Calculated properties

Q: What does LAK on r2SCAN geometries give for an In atom (bonded to 5 O; 3.40 Å from the defect) at an O vacancy with one H 3.0 Å away (charge -1; as H on metal; the missing O was bonded to 3 Ga; the metals nearest to the vacant site are Ga at 1.4 Å, Ga at 1.7 Å, Ga at 2.2 Å, Ga at 3.5 Å and Ga at 3.5 Å) in a-In-Ga-O (cation ratio In:Ga = 1:5) (remark: such values missed their lab check, which had only other elements; a learned potential made the glass; metals trap two of the electrons, and in HSE06 such forms are almost never as stable as charge +1; includes a lasting rearrangement of the glass)?
A: The QCC C_Q for In-115 is 158 MHz.

Q: What does r²SCAN give for (100) cleavage of calcium fluoride CaF2 (Fm-3m, cubic) (fluorite structure, the atoms of one plane divided between the two faces, both surfaces F-terminated) (remark: this cut was chosen for its relaxed work, and a flat one may break fewer bonds)?
A: The unrelaxed separation energy at an opening displacement of 0.15 Å is 0.076 J m-2, the unrelaxed separation energy at an opening displacement of 0.3 Å is 0.268 J m-2, the unrelaxed separation energy at an opening displacement of 0.45 Å is 0.523 J m-2, the unrelaxed separation energy at an opening displacement of 0.6 Å is 0.805 J m-2, the unrelaxed separation energy at an opening displacement of 0.8 Å is 1.175 J m-2 and the unrelaxed separation energy at an opening displacement of 1.05 Å is 1.581 J m-2.

Task: estimate the PBEsol on HSE06 geometries result for Be on Ga's site next to a vacancy of O in β-Ga2O3 (C2/m) (charge 0, spin 1/2, on the Ga site with 4 O at a mean 1.84 Å and the O site with 3 Ga at a mean 1.91 Å, about Cs symmetry, nucleus: Be with 3 O at 1.56 to 1.59 Å, part of the defect, 3.9 Å from the atom with the most spin) (remark: this charge is never the stable one).
Answer: A_iso(⁹Be) -0.45 MHz, dipolar hyperfine coupling constant T of ⁹Be (A∥ = a_iso + 2T) -0.25 MHz, beryllium-9 nuclear quadrupole coupling constant (NQCC) 2.00 MHz and net spin within the atom's Voronoi cell 0.028 electrons

Q: What does r²SCAN give for a vacancy of O in ZrSiO4 (I41/amd) (net spin 1 μB at charge -1 and 0 μB at charge -2, in a metastable form at charge -1) (remark: the spin is unsure; a lower electronic state was found; such barriers missed their lab check, and real ones can be far lower)?
A: The classical electron trapping barrier from configuration-coordinate potential energy curves, defect charge -1 before capture is 0.16 eV.

Task: estimate the r2SCAN on HSE06 geometries result for Sb on N's site in wurtzite AlN (P63mc) (charge -1, spin 1/2, about Cs symmetry, nucleus: Al with 4 N at 1.90 to 1.94 Å, 3.24 Å from the atom with the most spin).
Answer: e²qQ/h of ²⁷Al 4.42 MHz and net spin within the atom's Voronoi cell 0.010 electrons

Task: estimate the LC-ωPBE-D3(BJ)/SMD//B3LYP-D4 result for the hydrolysis of the Si-H bond of SiH(GeH3)(OH)-H (SiGe cluster model) in water (+3 explicit H2O, pure H2O, associative) (remark: this method missed its lab check; the change with temperature is unreliable).
Answer: log10 k (Eyring, per bond, k in s⁻¹, 80 °C, pure water) -4.7 and log10 k (Eyring, per bond, k in s⁻¹, 160 °C, pure water) -3.0

Q: What does r²SCAN give for a Ga atom (bonded to 4 O; 2.51 Å from the defect) at an O vacancy (charge +2; the missing O was bonded to 1 In, 1 Ga and 1 Zn; nearest metals In at 2.2 Å, Ga at 2.5 Å, Zn at 2.7 Å, Zn at 2.7 Å and In at 3.5 Å) in a-In–Ga–Zn–O with cation ratio In:Ga:Zn = 3:2:1 (remark: such values missed their lab check; a learned potential made the glass)?
A: The ⁷¹Ga quadrupole coupling constant (C_Q) is 27.4 MHz and the quadrupolar asymmetry parameter ηQ is 0.23.

Q: What does r2SCAN+rVV10 give for an unsupported (011) nanosheet comprising 8 cationic layers of orthorhombic Pca21-Hf0.5Zr0.5O2 (polar axis c, Hf and Zr in alternate planes, with 1 × (O added as a peroxide) on each face per 37 Å² cell, faces named by its polarization as cut) (remark: not checked against measurements; the film left that phase as it relaxed, and what it became depends on the search)?
A: The cation layer 7–8 spacing (numbering from the +P face) is 1.149 Å.